Relaxed structures from a DFT study of Mn at the Σ13 (431)[-111] symmetric tilt grain boundary in bcc Mo

They can include metastable forms and reference structures, such as a clean host or a free molecule. Learned potentials proposed many of the starting structures, and made any amorphous part.

A bicrystal and its third vector (MnMo159, net moment 2 μB), relaxed in r2SCAN:
160
Lattice="10.9146 0 0.0065 -4.5478 9.2756 -0.0042 0.0151 -0.0041 25.1675" pbc="T T T"
Mo 1.442 1.668 0.617
Mo 4.17 1.667 0.618
Mo 6.899 1.667 0.619
Mo 9.627 1.666 0.618
Mo -2.056 4.205 0.89
Mo 0.672 4.205 0.894
Mo 3.399 4.206 0.896
Mo 6.128 4.204 0.895
Mo -2.869 6.833 1.71
Mo -0.141 6.834 1.711
Mo 2.588 6.834 1.717
Mo 5.316 6.833 1.717
Mo -3.893 9.24 2.317
Mo -1.165 9.241 2.32
Mo 1.564 9.241 2.326
Mo 4.293 9.24 2.326
Mo -0.269 2.518 2.938
Mo 2.459 2.517 2.945
Mo 5.188 2.519 2.945
Mo 7.916 2.518 2.944
Mo -1.122 4.972 3.449
Mo 1.606 4.973 3.458
Mo 4.334 4.974 3.458
Mo 7.064 4.973 3.457
Mo -2.054 7.478 4.154
Mo 0.674 7.477 4.154
Mo 3.403 7.477 4.159
Mo 6.133 7.477 4.159
Mo 1.58 0.707 4.774
Mo 4.308 0.706 4.773
Mo 7.035 0.707 4.774
Mo 9.765 0.705 4.771
Mo 0.659 3.209 5.381
Mo 3.386 3.208 5.381
Mo 6.112 3.208 5.38
Mo 8.844 3.208 5.379
Mo -0.22 5.696 5.96
Mo 2.509 5.697 5.97
Mo 5.236 5.696 5.969
Mo 7.967 5.696 5.967
Mo -3.884 8.209 6.63
Mo -1.157 8.21 6.63
Mo 1.57 8.209 6.637
Mo 4.301 8.21 6.636
Mo -0.215 1.42 7.215
Mo 2.512 1.423 7.231
Mo 5.234 1.424 7.237
Mo 7.969 1.42 7.225
Mo -1.137 3.921 7.824
Mo 1.592 3.924 7.839
Mo 4.315 3.925 7.837
Mo 7.046 3.924 7.832
Mo -2.047 6.424 8.439
Mo 0.677 6.427 8.445
Mo 3.402 6.426 8.446
Mo 6.131 6.426 8.442
Mo -2.983 8.934 9.14
Mo -0.253 8.934 9.144
Mo 2.476 8.932 9.143
Mo 5.205 8.931 9.139
Mo 0.711 2.112 9.669
Mo 3.412 2.125 9.692
Mo 6.167 2.115 9.657
Mo 8.898 2.108 9.651
Mo -0.198 4.65 10.279
Mo 2.505 4.658 10.3
Mo 5.231 4.667 10.282
Mo 7.973 4.666 10.272
Mo -1.229 7.071 10.867
Mo 1.5 7.064 10.882
Mo 4.232 7.077 10.88
Mo 6.953 7.075 10.876
Mo 2.507 0.429 11.727
Mo 5.227 0.425 11.698
Mo 7.958 0.423 11.695
Mo -0.198 0.452 11.707
Mn 1.735 2.941 11.949
Mo -1.005 2.962 11.952
Mo 4.459 2.963 11.973
Mo 7.19 2.957 11.97
Mo -3.249 7.595 13.194
Mo -0.521 7.589 13.188
Mo 2.207 7.609 13.2
Mo 4.938 7.607 13.201
Mo 0.29 5.033 13.401
Mo 3.002 5.077 13.387
Mo -2.473 5.061 13.459
Mo 5.725 5.071 13.47
Mo 1.071 2.428 14.238
Mo 3.774 2.431 14.276
Mo 6.514 2.43 14.292
Mo 9.265 2.431 14.287
Mo 2.086 0.028 14.89
Mo 4.814 0.019 14.894
Mo 7.547 0.028 14.903
Mo 10.278 0.027 14.903
Mo -1.526 6.735 15.499
Mo 1.2 6.734 15.503
Mo 3.922 6.744 15.514
Mo 6.652 6.747 15.518
Mo -0.674 4.281 16.007
Mo 2.046 4.282 16.004
Mo 4.772 4.292 16.015
Mo 7.507 4.287 16.025
Mo 0.255 1.785 16.721
Mo 2.977 1.788 16.718
Mo 5.702 1.786 16.724
Mo 8.437 1.786 16.727
Mo -3.38 8.555 17.333
Mo -0.653 8.554 17.329
Mo 2.075 8.554 17.339
Mo 4.805 8.558 17.342
Mo 0.271 6.049 17.932
Mo -2.457 6.051 17.935
Mo 2.996 6.05 17.939
Mo 5.725 6.052 17.943
Mo -1.581 3.565 18.524
Mo 1.147 3.564 18.526
Mo 3.873 3.565 18.529
Mo 6.601 3.565 18.53
Mo 2.084 1.053 19.202
Mo 4.812 1.051 19.202
Mo 7.54 1.053 19.203
Mo 10.27 1.054 19.2
Mo -1.586 7.84 19.784
Mo 1.142 7.839 19.79
Mo 3.87 7.84 19.792
Mo 6.6 7.84 19.791
Mo -0.664 5.336 20.388
Mo 2.064 5.336 20.395
Mo 4.792 5.338 20.396
Mo 7.522 5.338 20.396
Mo 0.249 2.833 21.002
Mo 2.978 2.834 21.007
Mo 5.706 2.834 21.009
Mo 8.435 2.833 21.009
Mo 1.182 0.33 21.712
Mo 3.91 0.33 21.713
Mo 6.638 0.33 21.713
Mo 9.367 0.33 21.713
Mo -2.513 7.148 22.218
Mo 0.215 7.149 22.218
Mo 2.944 7.15 22.225
Mo 5.673 7.149 22.225
Mo -1.59 4.596 22.836
Mo 1.14 4.596 22.843
Mo 3.868 4.597 22.843
Mo 6.596 4.596 22.843
Mo -0.566 2.189 23.446
Mo 2.162 2.189 23.451
Mo 4.89 2.19 23.453
Mo 7.619 2.19 23.453
Mo -4.301 8.835 24.267
Mo -1.573 8.835 24.268
Mo 1.156 8.836 24.273
Mo 3.884 8.836 24.272
Mo -0.801 6.298 24.544
Mo 1.927 6.298 24.551
Mo 4.656 6.298 24.551
Mo 7.385 6.298 24.551

A bicrystal and its third vector (MnMo39, net moment 1.6 μB), relaxed in r2SCAN:
40
Lattice="2.7287 0 0.0036 0.9096 9.2756 -0.0022 0.0328 -0.0091 25.0251" pbc="T T T"
Mo 1.441 1.664 0.622
Mo 0.674 4.205 0.896
Mo 2.589 6.836 1.718
Mo 1.563 9.242 2.33
Mo 2.458 2.518 2.947
Mo 1.605 4.973 3.457
Mo 3.402 7.478 4.161
Mo 1.579 0.709 4.777
Mo 0.657 3.209 5.385
Mo 2.508 5.695 5.969
Mo 1.573 8.21 6.637
Mo 2.504 1.424 7.233
Mo 1.586 3.921 7.843
Mo 0.675 6.418 8.439
Mo 2.478 8.943 9.136
Mo 0.694 2.125 9.683
Mo 2.504 4.637 10.309
Mo 1.513 7.068 10.836
Mo 2.533 0.483 11.715
Mn 1.726 2.935 11.873
Mo 2.244 7.603 13.119
Mo 3.081 5.053 13.224
Mo 1.095 2.432 14.089
Mo 2.12 0.037 14.782
Mo 1.243 6.72 15.384
Mo 2.087 4.27 15.859
Mo 0.281 1.787 16.576
Mo 2.115 8.549 17.208
Mo 3.038 6.04 17.801
Mo 1.184 3.56 18.384
Mo 2.122 1.051 19.059
Mo 1.183 7.834 19.652
Mo 2.104 5.331 20.254
Mo 3.015 2.828 20.865
Mo 1.219 0.326 21.572
Mo 2.985 7.143 22.084
Mo 1.178 4.59 22.701
Mo 2.198 2.186 23.313
Mo 1.198 8.831 24.127
Mo 1.967 6.289 24.409
